Computed values

[HSE] BaGe2Te3 (P-3m1, no. 164): density = 5.792 g/cm³, mean distance to the nearest neighbour = 3.111 Å, lattice constant a = 4.439 Å, lattice constant c = 11.18 Å, mean distance from the Ge site to its 6 nearest neighbours = 3.049 Å
[r²SCAN] Ba3As2Bi (P-62m, no. 189): density = 5.378 g/cm³, mean distance to the nearest neighbour = 3.068 Å, lattice constant a = 9.039 Å, lattice constant c = 6.728 Å, mean distance from the Bi site to its first shell of neighbours = 2.980 Å
[r²SCAN] NiPdSi4 (nickel palladium silicide) (P4/mmm, no. 123): density = 5.309 g/cm³, mean distance to the nearest neighbour = 2.376 Å, mean distance from Ni to its 8 nearest neighbours = 2.353 Å, mean distance from Pd to its 8 nearest neighbours = 2.488 Å
[r²SCAN] TiW2CN2 (Amm2, no. 38): density = 12.43 g/cm³, mean distance to the nearest neighbour = 2.157 Å, lattice constant a = 2.809 Å, lattice constant b = 2.897 Å, lattice constant c = 14.95 Å, mean distance from the Ti site to its 6 nearest neighbours = 2.199 Å
[r²SCAN] RuIr3 intermetallic (Pmmm, no. 47): density = 20.07 g/cm³, mean distance to the nearest neighbour = 2.689 Å, lattice constant a = 2.704 Å, lattice constant b = 3.829 Å, lattice constant c = 5.417 Å, shortest distance from Ru to another atom = 2.699 Å
[r²SCAN] MoWSe6 (molybdenum tungsten selenide) (C2/m, no. 12): density = 7.059 g/cm³, mean distance to the nearest neighbour = 2.480 Å, lattice constant a = 12.59 Å, lattice constant b = 8.936 Å, lattice constant c = 8.902 Å, β of the conventional cell = 134.9 °
[r²SCAN] Ba2LuAsO6 (Fm-3m, no. 225): density = 7.660 g/cm³, mean distance to the nearest neighbour = 2.102 Å, lattice constant a = 8.133 Å, mean distance from the As site to its 6 nearest neighbours = 1.865 Å
[r²SCAN] YbNi2Si2 (ytterbium nickel silicide) (I4/mmm, no. 139): density = 7.851 g/cm³, mean distance to the nearest neighbour = 2.430 Å, longest distance from Yb to its first shell of neighbours = 3.089 Å
[r²SCAN] HfCu4Au intermetallic (F-43m, no. 216): density = 12.79 g/cm³, mean distance to the nearest neighbour = 2.573 Å, lattice constant a = 6.889 Å, mean distance from the Cu site to its 6 nearest neighbours = 2.436 Å
[r²SCAN] CdSnZn2Te4 (cadmium tin zinc telluride) (I-4, no. 82): density = 5.316 g/cm³, mean distance to the nearest neighbour = 2.735 Å, lattice constant a = 6.583 Å, lattice constant c = 12.57 Å, mean distance from the Sn site to its 4 nearest neighbours = 3.081 Å
[r²SCAN] LaAgZnGa2 intermetallic (I-4m2, no. 119): density = 7.383 g/cm³, mean distance to the nearest neighbour = 2.702 Å, lattice constant a = 4.370 Å, lattice constant c = 10.64 Å, mean distance from the Ag site to its 4 nearest neighbours = 2.604 Å
[r²SCAN] Ag3In2GaS6 (silver indium gallium sulfide) (C2/m, no. 12): density = 4.955 g/cm³, mean distance to the nearest neighbour = 2.405 Å, lattice constant a = 6.503 Å, lattice constant b = 11.33 Å, lattice constant c = 7.787 Å, β of the conventional cell = 107.7 °
[r²SCAN] HfMoGaC (hafnium molybdenum gallium carbide) (P-3m1, no. 164): density = 10.10 g/cm³, mean distance to the nearest neighbour = 2.330 Å, lattice constant a = 3.186 Å, lattice constant c = 13.32 Å, mean distance from the Mo site to its 3 nearest neighbours = 2.140 Å
[r²SCAN] Zr4GaO2S (P-6m2, no. 187): density = 6.780 g/cm³, mean distance to the nearest neighbour = 2.440 Å, lattice constant a = 3.189 Å, lattice constant c = 13.87 Å, mean distance from the O site to its 6 nearest neighbours = 2.343 Å
[r²SCAN] Sr2AsI (R-3m, no. 166): density = 4.327 g/cm³, mean distance to the nearest neighbour = 3.205 Å, lattice constant a = 4.614 Å, mean distance from the Sr site to its 3 nearest neighbours = 3.085 Å
[r²SCAN] CaMgHf2O6 (Imm2): density = 7.025 g/cm³, mean distance to the nearest neighbour = 2.080 Å, lattice constant a = 5.726 Å, lattice constant b = 7.846 Å, lattice constant c = 5.445 Å, mean distance from the Mg site to its 5 nearest neighbours = 2.148 Å